A Hf atom (bonded to 6 O at 2.06 to 2.36 Å and 1 N at 2.51 Å; 2.6 Å from the defect's centre; 2.9 Å into the amorphous HfO2 from the electrode's outer plane) at H on O's site (1.9 Å into the amorphous HfO2 from the electrode's outer plane) in a stack of amorphous HfO2 sandwiched between TaN(001) electrodes with 4.8 additional O atoms/nm² was studied in r²SCAN ΔSCF (remark: atoms' shifts narrowly missed their lab check; one small model of the interface; the stack has a lower, rebuilt form; includes a wider rearrangement of the stack; atoms move off their sites; the oxide's binding energies are probably too high), where its Hf 4f BE shift vs. HfF4(g) (solid from EF, gas from E_vac) equals -8.13 eV.